A substitutional N impurity at the Te site in Zn$_{4}$TeSe$_{3}$ (#160) (optimal growth conditions for forming the defect) was studied in r2SCAN+rVV10 with HSE06 band edges, where its formation energy in the 0 charge state with the Fermi level at the valence band maximum equals 1.55 eV and its formation energy in the -1 charge state with the Fermi level at the valence band maximum equals 1.63 eV.
Zr substituting for Y in LaYZn2As2O2 (#99) (in the growth that favours it most) was studied in r2SCAN with HSE06 band edges, where its formation energy in the +1 charge state with the Fermi level at the valence band maximum equals 0.08 eV and its formation energy in the 0 charge state with the Fermi level at the valence band maximum equals 1.33 eV.
As vacancy in K2LiInAs2 (Cmce) (site 8f at 0 0.1 0.23, in the growth that favours it most) was studied in r2SCAN+rVV10 with HSE06 band edges (remark: further charges may be stable), where its formation energy in the +3 charge state with the Fermi level at the valence band maximum equals 0.69 eV, its formation energy in the +2 charge state with the Fermi level at the valence band maximum equals 0.28 eV, its formation energy in the +1 charge state with the Fermi level at the valence band maximum equals 0.16 eV, its formation energy in the 0 charge state with the Fermi level at the valence band maximum equals 1.20 eV and its formation energy in the -1 charge state with the Fermi level at the valence band maximum equals 2.44 eV.
The Li interstitial in rock salt LaP (optimal growth conditions for forming the defect) was studied in r2SCAN+rVV10 with HSE06 band edges (remark: Its formation energy is below zero at every Fermi level, so either the crystal takes up this defect in bulk, or a competing phase that would limit it isn't listed), where its formation energy in the +1 charge state with the Fermi level at the valence band maximum equals -0.40 eV and its formation energy in the 0 charge state with the Fermi level at the valence band maximum equals -0.27 eV.